DFT (r2SCAN) gives platinum dialuminide (space group Fm-3m, cubic) (fluorite-type structure, under a constant hydrostatic pressure of 4 GPa, in tension along [100], other stresses relaxed, stress and strain counted from the hydrostatic state) (remark: past the first instability in r2SCAN) a spacing of the Al-Al neighbours stretched most by the load at 55% strain in tension of 4.532 Å, a spacing of the Al-Al neighbours stretched most by the load at 57.5% strain in tension of 4.605 Å, a spacing of the Al-Al neighbours stretched most by the load at 60% strain in tension of 4.678 Å and a spacing of the Al-Al neighbours stretched most by the load at 62.5% strain in tension of 4.751 Å.
DFT (r2SCAN) gives scandium trialuminide (space group Pm-3m, cubic) (L12 structure, in shear on (111) along [-1-12], other stresses relaxed) a length of the most stretched Al–Al bond at 17.5% shear strain of 3.098 Å.